DFT results

DFT-PBEsol predicts that AuIn3As2Te2 (P-4m2) (shear strain of +2.25% between the [110] and [001] directions) has a wavenumber of the lowest-lying optical phonon at the Brillouin zone centre (negative if imaginary) of 19.35 cm-1. rVV10 gives SnSe (tin selenide) (P3m1) (+2.4% (0001) biaxial strain, out-of-plane dimension fixed) (remark: doubtful: it relaxed to a cell whose proportions differ from the given one's by over 8%) a wavenumber of the lowest-lying optical phonon at the Brillouin zone centre (negative if imaginary) of 124.1 cm-1.